GGA-PBE run on chromium niobium selenide (CrNbSe4) in Pmn21, 2D sheet, 2 ML finished: near-Fermi-level density of states (DOS, window half-width ≈ 0.2 eV) = 0.357 states/eV per atom, near-EF spin polarization = 9.64 %, largest on-site spin moment = 2.879 μB
GGA-PBEsol run on V2CSi in R-3m finished: near-Fermi-level density of states (DOS, window half-width ≈ 0.2 eV) = 0.964 states/eV per atom, mean Fermi speed = 2.866 10⁵ m/s
PBE+SOC run on Nb2GeSe in Imm2 (remark: doubtful) finished: near-Fermi-level density of states (DOS, window half-width ≈ 0.2 eV) = 0.201 states/eV per atom
rev-vdW-DF2 run on TiZrGe2Si2(1 1 0) slab in F222, 11.0 Å thick film finished: near-Fermi-level density of states (DOS, window half-width ≈ 0.2 eV) = 0.503 states/eV per atom
PBE+D3(BJ) run on AuLiAsCl(0 1 0) slab in Pmmn, 11.9 Å thick film finished: near-Fermi-level density of states (DOS, window half-width ≈ 0.2 eV) = 0.231 states/eV per atom
r2SCAN meta-GGA run on intermetallic FeNi2 in P2/m finished: near-Fermi-level density of states (DOS, window half-width ≈ 0.2 eV) = 0.746 states/eV per atom, near-EF spin polarization = -64.98 %, largest on-site spin moment = 2.942 μB
GGA-PBE run on platinum telluride (Pt3Te2) in I4/mmm finished: near-Fermi-level density of states (DOS, window half-width ≈ 0.2 eV) = 0.406 states/eV per atom
DFT-LDA run on NiAs-type CrTe(10-10) slab in P63/mmc, 14.0 Å thick film finished: near-Fermi-level density of states (DOS, window half-width ≈ 0.2 eV) = 0.701 states/eV per atom, near-EF spin polarization = 39.84 %, largest on-site spin moment = 3.809 μB
DFT-LDA run on FeNiB2 in P21/m, (010) surface, 4.5 Å film (remark: doubtful) finished: near-Fermi-level density of states (DOS, window half-width ≈ 0.2 eV) = 0.662 states/eV per atom
GGA-PBEsol run on intermetallic Th2Al(1 0 1) slab in I4/mcm, 11.2 Å thick film finished: near-Fermi-level density of states (DOS, window half-width ≈ 0.2 eV) = 1.281 states/eV per atom
GGA-PBEsol run on intermetallic TiTaMo2(0 1 0) slab in Imm2, 6.7 Å thick film finished: near-Fermi-level density of states (DOS, window half-width ≈ 0.2 eV) = 1.230 states/eV per atom
GGA-PBEsol run on intermetallic MnAu2(0 0 1) slab in I4/mmm, 8.6 Å thick film finished: near-Fermi-level density of states (DOS, window half-width ≈ 0.2 eV) = 0.565 states/eV per atom, near-EF spin polarization = -36.32 %, largest on-site spin moment = 3.985 μB
GGA-PBE run on intermetallic TaNbGa6 in C2/m finished: near-Fermi-level density of states (DOS, window half-width ≈ 0.2 eV) = 0.179 states/eV per atom, G_Hill = 84.28 GPa, Young's modulus (Voigt–Reuss–Hill average) = 207.2 GPa
r2SCAN meta-GGA run on Nb2VSn in Ama2 finished: near-Fermi-level density of states (DOS, window half-width ≈ 0.2 eV) = 1.277 states/eV per atom
GGA-PBEsol run on pyrite-type PdSb2(0 0 1) slab, 6.5 Å thick film (remark: doubtful) finished: near-Fermi-level density of states (DOS, window half-width ≈ 0.2 eV) = 0.282 states/eV per atom
revPBE run on intermetallic LaHg2(11-20) slab in P6/mmm, 12.5 Å thick film finished: near-Fermi-level density of states (DOS, window half-width ≈ 0.2 eV) = 0.884 states/eV per atom